| Formula | Space group | System | Method | Remark | Result |
|---|---|---|---|---|---|
| La2Cu2O5 | Pbam | -0.8% biaxial strain in the (100) plane | HSE | - | computed band gap 0.0 eV |
| Ba2SrHgO4 | P2/m | - | LDA+U | doubtful | hole mass (harmonic mean over directions) 0.857 m_e |
| trigonal RbIrSbO6 | P312 | - | vdW-DF-C09 | - | density of states within about 0.2 eV of the Fermi level 0.693 states/eV per atom; spin polarisation near the Fermi level 34.19 %; largest spin moment on one atom 0.662 μB |
| MAX-phase Cr2GaN | - | - | r²SCAN | - | formation energy -0.4 eV per atom |
| trigonal ZnHfF6 | P-31c | - | DFT-LDA | doubtful: it includes the strain energy of another functional's geometry | formation energy -3.4 eV per atom |
| C10H4Cl2N4S4 | P21/c | - | vdW-DF2 | doubtful: it includes the strain energy of another functional's geometry | formation energy 0.0 eV per atom |
| Ru3Ir2Ni2 | R-3m | -1% biaxial strain in the (10-10) plane | HSE | - | computed band gap 0.0 eV |
| orthorhombic Sr4Ti4O11 | Amm2 | - | r²SCAN | - | magnetic moment 0.1 μB per atom |
| tetragonal MgZrHg | P4/nmm | on the lattice of MgZrZn | HSE | - | bulk modulus 101 GPa |
| orthorhombic ordered Hf0.5Ti0.5MoSi2 | Pmm2 | at 6 GPa | GGA-PBEsol | - | density of states within about 0.2 eV of the Fermi level 0.415 states/eV per atom |
| monoclinic Hg2SnBi5 | Cm | - | DFT-LDA | doubtful: it relaxed to a cell whose proportions differ from the given one's by over 8% | computed band gap 0.0 eV |
| Sr2Mg2ZnCu3Si4 | Cm | - | PET-OMat-S (machine-learned potential) | - | shear modulus (Hill average) 38.60 GPa; Young's modulus (Hill average) 96.68 GPa; Poisson's ratio (Hill average) 0.253; longitudinal speed of sound in a polycrystal 5.182 km/s; transverse speed of sound in a polycrystal 2.982 km/s; elastic Debye temperature 370.2 K |